Computed values

1. H2Al2SO3, neutral S vacancy in a sheet, supercell of 32 atoms: PBE+D3(BJ) (remark: doubtful) IP 4.3 eV
2. (11-20) InGaPAs surface (space group P3m1, #156), 4.1 Å thick: PBE+D4 (remark: doubtful: it includes the strain energy of another functional's geometry) surface energy per unit area 0.6 J/m^2
3. Hf3ZrS8 (space group P2/m, #10): DFT (LDA) E_f -1.8 eV per atom
4. (11-20) BaMg2P2 surface (space group P-3m1, #164), 6.6 Å thick: PBE0@PBE calculated VBM–CBM gap 2.2 eV
5. RuPt (space group C2/m, #12): DFT-PBEsol (remark: doubtful) ΔH_mix from the P63/mmc end members Ru and Pt 55.90 meV atom⁻¹
6. Si4C (space group R3m, #160): DFT-r2SCAN DOS near EF (about ±0.2 eV) 0.087 states/eV per atom
7. SnTiS4 (space group P-3m1), V substituting for Ti, 1 in 4: HSEsol (remark: doubtful: the step to a band edge, which was taken from another method's bands, may not hold here) calculated HOMO-LUMO gap 0.041 eV
8. PdNiGeSi (space group Pmn2_1, #31): DFT-PBE average volume per atom 14 A^3/atom